wz-AlN:Ca,Ge with 4.17% Ca and 4.17% Ge as percentages of all cation sites, stress-free, one quasi-random Al44Ca2Ge2N48 cell, uniform polarization reversal through the layered hexagonal structure by DFT (PBEsol) (remark: the same calculation in r2SCAN+rVV10 missed its lab check; real films switch at far lower fields) -> intrinsic coercive field for forward switching, from the steepest slope of the energy path 28.3 MV/cm, homogeneous-switching coercive field from the path's steepest slope, backward 28.7 MV/cm
aqueous cleavage of the Si-H bond of Si-H on the dimer of a nine-atom cage cut from Si(100) and capped with H (a cluster model of silicon) by NH2O⁻, 3 further explicit waters, etchant at 1 mol/L, associative path by ωB97M-V/C-PCM//B3LYP-D4 (remark: this method missed its lab check) -> activation free energy at 25 °C (largest rise from the reactants or any earlier minimum) 67.9 kJ mol⁻¹, base-10 logarithm of the per-bond Eyring rate in s⁻¹ at 25 °C and an etchant concentration of 1 mol L⁻¹ 0.9
diffusion of the interstitial O along the Σ5 (210)[001] symmetric tilt grain boundary in CsCl-type RuAl by DFT (PBEsol) (remark: not checked against measurements) -> Em along [001] 0.28 eV, Em along [1-20] 1.65 eV, lowest activation energy for migration along the boundary minus that in the bulk -1.10 eV, migration barrier in the easiest direction minus the bulk's, plus the segregation energy -1.96 eV
anatase (TiO2), Mn(Ti) center, net spin 2 μB at charge +1 and 3 μB at charge 0 by HSE06 hybrid DFT (remark: the same atoms are lower as another defect; the spin is unsure; may be a broken-symmetry spin state; such energies were too low in their lab check) -> Eem^vert (e⁻ capture, initial q = +1) 1.61 eV